Au$_4$Si in P4/nmm; DFT (r2SCAN) (remark: doubtful: it includes the strain energy of another functional's geometry); enthalpy of formation 0.0 eV atom⁻¹
KOsOCl4 in C2/m; r2SCAN+D3(BJ); enthalpy of formation -1.2 eV atom⁻¹
MgZn$_6$Se$_5$Te$_2$ in R3m; BLYP+D3(BJ) (remark: doubtful: it includes the strain energy of another functional's geometry); enthalpy of formation -0.6 eV atom⁻¹
KIF$_6$ in R$\bar{3}$m; DFT-PBEsol; enthalpy of formation -2.0 eV atom⁻¹
NbGaF$_3$ in Pm$\bar{3}$m; hybrid DFT (HSE06); enthalpy of formation -1.5 eV atom⁻¹
CrAu$_2$Ni in I$\bar{4}$m2; DFT (LDA) (remark: doubtful: it includes the strain energy of another functional's geometry); enthalpy of formation 0.2 eV atom⁻¹
Pb$_2$Hg$_3$Te$_5$ in I$\bar{4}$m2; optB88-vdW (remark: doubtful: it includes the strain energy of another functional's geometry); enthalpy of formation -0.1 eV atom⁻¹
Sc$_4$Pt$_3$Zn in P4/mmm; DFT (LDA) (remark: doubtful: it includes the strain energy of another functional's geometry); enthalpy of formation -1.0 eV atom⁻¹
Sn$_2$GeSe$_3$ in C2/c; DFT-PBEsol; enthalpy of formation -0.4 eV atom⁻¹
TiNiCu$_2$ in F$\bar{4}$3m; SCAN (remark: doubtful: it includes the strain energy of another functional's geometry); enthalpy of formation -0.2 eV atom⁻¹
Ca$_2$CuRh$_3$ in R$\bar{3}$m; AM05 (remark: doubtful: it includes the strain energy of another functional's geometry); enthalpy of formation -0.3 eV atom⁻¹
TiPtS$_3$Te in P3m1; rev-vdW-DF2; enthalpy of formation -0.8 eV atom⁻¹